compound & case & functional & remark & result \\
\hline
breaking of the Si–H bond in Si(OH)$_{3}$-H by aqueous NH$_{2}$O⁻ & 3 further explicit waters, etchant at 1 mol/L, associative path & ωB97M-V/C-PCM//B3LYP-D4 & this method missed its lab check & largest free energy barrier at 25 °C measured from the reactants or any preceding minimum 68.4 kJ/mol; log10(k$_{Eyring}$/s⁻¹) per bond at 25 °C with 1 mol/L etchant 0.8 \\
Si–N bond cleavage in Si(OH)F$_{2}$-NHSiH$_{3}$ (a silicon nitride cluster model) by HF$_{2}$⁻ with NH$_{4}$⁺ in aqueous solution & 3 further explicit waters, etchant at 1 mol/L, its parts already together, associative path & r²SCAN-D4/SMD//B3LYP-D4 & this method missed its lab check; ωB97M-V's Si-N barriers are far below those from measured etch rates & largest free energy barrier at 25 °C measured from the reactants or any preceding minimum 26.6 kJ/mol; log10 of the per-bond transition state theory rate in s⁻¹ at 25 °C with 1 M preformed etchant complex 8.1 \\
the aqueous oxidation of the Si-Si bond of SiH3-SiH3 (a cluster model of silicon) by HO2⁻ & no further explicit waters, etchant at 1 mol/L, an alternative to the lowest path found, multistep oxidation & r²SCAN-D4/SMD//B3LYP-D4 & this method missed its lab check; with so few waters the barrier may be far off & largest free energy barrier at 25 °C measured from the reactants or any preceding minimum 28.4 kJ/mol \\
neutral Si–N hydrolysis of Si(OH)$_{3}$-NHSiH$_{3}$ (Si3N4 cluster model) in water & no further explicit waters, etchant at 1 mol/L, an alternative to the lowest path found, associative path & r²SCAN-D4/SMD//B3LYP-D4 & this method missed its lab check; ωB97M-V's Si-N barriers are far below those from measured etch rates & largest free energy barrier at 25 °C measured from the reactants or any preceding minimum 117.4 kJ/mol \\
Ga-As bond oxidation in an aqueous medium with Br$_{2}$ as the oxidizing agent (GaAs represented by a Ga(OH)$_{2}$(H$_{2}$O)-AsH$_{2}$ cluster) & 3 further explicit waters, etchant at 1 mol/L, an alternative to the lowest path found, multistep oxidation & r²SCAN-D4/SMD//B3LYP-D4 & this method missed its lab check; rough, as a constrained structure stands in for a saddle; the metal has fewer neighbors than in many solids, so may react far more easily than its film; the metal may hold too few waters; ωB97M-V's barriers on metals are below measured ones & largest free energy barrier at 25 °C measured from the reactants or any preceding minimum 14.2 kJ/mol \\
aqueous-phase Si–H bond rupture in the hydrogen-rich nitride or polysilazane model SiH(NH$_{2}$)$_{2}$–H induced by OH⁻ & 3 further explicit waters, etchant at 1 mol/L, associative path & ωB97M-V/C-PCM//B3LYP-D4 & this method missed its lab check & largest free energy barrier at 25 °C measured from the reactants or any preceding minimum 60.8 kJ/mol; log10(k$_{Eyring}$/s⁻¹) per bond at 25 °C with 1 mol/L etchant 2.1 \\
aqueous cleavage of the Si-H bond of Si-H at a corner of a ten-atom cage cut from silicon and capped with H, as on a (111) face (a cluster model of silicon) by F⁻ with NH4⁺ & 3 further explicit waters, etchant at 1 mol/L, its parts already together, an alternative to the lowest path found, associative path & ωB97M-V/SMD//B3LYP-D4 & this method missed its lab check; rough, as a constrained structure stands in for a saddle & largest free energy barrier at 25 °C measured from the reactants or any preceding minimum 135.1 kJ/mol \\
the aqueous cleavage of the Nb-N bond of NbO(OH)2-NHNbO(OH)2 (a cluster model of the oxidised surface of a nitride of Nb) by HF with H3O⁺ & 3 further explicit waters, etchant at 1 mol/L, its parts already together, a path on which the metal first binds the new group & ωB97M-V/C-PCM//B3LYP-D4 & this method missed its lab check; the metal has fewer neighbors than in many solids, so may react far more easily than its film; the metal may hold too few waters; ωB97M-V's barriers on metals are below measured ones; forms with a further bridge, which can be much lower, were left out & largest free energy barrier at 25 °C measured from the reactants or any preceding minimum 29.8 kJ/mol; log10 of the per-bond transition state theory rate in s⁻¹ at 25 °C with 1 M preformed etchant complex 7.6 \\
NH$_{3}$-assisted Si-N hydrolysis step in aqueous etching of SiCN (modeled by the Si(CH$_{2}$SiH$_{3}$)(OH)$_{2}$-NHSiH$_{3}$ cluster) & 3 further explicit waters, etchant at 1 mol/L, associative path & ωB97M-V/C-PCM//B3LYP-D4 & this method missed its lab check; ωB97M-V's Si-N barriers are far below those from measured etch rates & largest free energy barrier at 25 °C measured from the reactants or any preceding minimum 78.1 kJ/mol; log10(k$_{Eyring}$/s⁻¹) per bond at 25 °C with 1 mol/L etchant -0.9 \\
the aqueous cleavage of the Ge-O bond of GeF3-OGe(OH)3 (a cluster model of GeO2) by HF2⁻ & 3 further explicit waters, etchant at 1 mol/L, associative path & PBE0-D3(BJ)/SMD//B3LYP-D4 & this method missed its lab check & Gibbs free energy of activation ΔG‡ at 25 °C for the greatest climb from the reactants or any previously reached minimum (whether or not on the path) 44.9 kJ/mol; log10(k$_{Eyring}$/s⁻¹) per bond at 25 °C with 1 mol/L etchant 4.9 \\
the aqueous cleavage of the Zr-O bond of Zr(OH)3-OZr(OH)3 (a cluster model of ZrO2) by oxalic acid & 3 further explicit waters, etchant at 1 mol/L, a second alternative to the lowest path found, a path on which the metal first binds the new group & PBE0-D3(BJ)/SMD//B3LYP-D4 & this method missed its lab check; the vibrations don't confirm a saddle; the metal has fewer neighbors than in many solids, so may react far more easily than its film; the metal may hold too few waters; ωB97M-V's barriers on metals are below measured ones; forms with a further bridge, which can be much lower, were left out & largest free energy barrier at 25 °C measured from the reactants or any preceding minimum 45.4 kJ/mol \\
Ge–O bond cleavage in Ge(OH)$_{3}$-OGe(OH)$_{3}$ (a cluster model of GeO$_{2}$) by H$_{3}$PO$_{4}$ in aqueous solution & 2 further explicit waters, etchant at 1 mol/L, associative path & r²SCAN-D4/SMD//B3LYP-D4 & this method missed its lab check & largest free energy barrier at 25 °C measured from the reactants or any preceding minimum 28.4 kJ/mol; log10(k$_{Eyring}$/s⁻¹) per bond at 25 °C with 1 mol/L etchant 7.8 \\